At the one-shot HSE06 on r²SCAN+rVV10 orbitals and geometries level, a Pca2_1 Hf0.5Zr0.5O2 (010) slab in vacuum (6 cation layers) (polar axis c, Hf and Zr in alternate planes, with 1 × (O replaced by 2 Cl) on each face per 27 Å² cell) (remark: not checked against measurements) shows a surface formation energy (mean of both faces, relative to the crystal and free HCl and H2O at 0 K) of 1.0 J/m^2, a formation energy relative to bulk monoclinic P21/c and gas-phase HCl and H2O at 0 K of 349.4 meV per cation, an E(parent bulk) − E(monoclinic P21/c bulk) of 66.1 meV per cation, a reaction energy relative to the bare film per O replaced by 2 Cl, consuming HCl and releasing H2O (negative if favorable) of -1.339 eV and a Δ(E_vac − E_VBM) relative to the bare film (bulk VBM, mean of the two faces) of 1.16 eV.

According to PBEsol on r²SCAN+rVV10 geometries, a free-standing (110)-cut membrane of rutile-structured TiO2 (P42/mnm) comprising 4 cationic layers (2×1 cell, with 4 H2O taken up on each face per 38 Å² cell) (remark: the same calculation in r2SCAN+rVV10 missed its lab check) has a surface formation energy (mean of both faces, relative to the crystal and free H2O at 0 K) of -0.8 J/m^2 and an average adsorption energy E_ads per H2O molecule, referenced to the clean slab (negative if favourable) of -0.812 eV.

At the r²SCAN on r²SCAN+rVV10 geometries level, a slab model of the tetragonal ZrO2 (101) surface (P42/nmc, free-standing, 5 cation layers) (indexed on a 3.6 × 3.6 × 5.2 Å cell, at -1.5% biaxial strain, bare) (remark: not checked against measurements) shows a surface formation energy (mean of both faces, relative to the equally strained crystal) of 1.1 J/m^2, an energy above the unstrained bulk P21/c phase of 405.7 meV per cation, a bulk energy difference ΔE (equally strained parent crystal minus unstrained monoclinic P21/c) of 91.4 meV per cation and an absolute value of the vacuum-level discontinuity across the film of 0.00 eV.

According to r²SCAN+rVV10, a free-standing HfO2 slab (parent phase: monoclinic P21/c, orientation: (010), cation layers: 7) (bare) (remark: not checked against measurements) has a surface formation energy (mean of both faces) of 1.8 J/m^2, a relative energy with the bulk monoclinic (P21/c) phase set to zero of 428.7 meV per cation and an absolute value of the vacuum-level discontinuity across the film of 0.00 eV.